First-principles data

| compound | system | functional | remark | adsorbate–surface Cl–Ge bond length [Å] | vertical distance above the highest heavy atom of the adsorbate-free surface [Å] |
|---|---|---|---|---|---|
| Ge(100)-p(2×2) (clean, buckled dimers) | Cl atom (bonded to Ge of the surface) of reacted SiH3Cl (split into SiH3 (on Ge) and Cl (on Ge)), surface coverage 0.78 nm⁻² | r2SCAN+rVV10 | other products may be lower | 2.20 | 1.6 |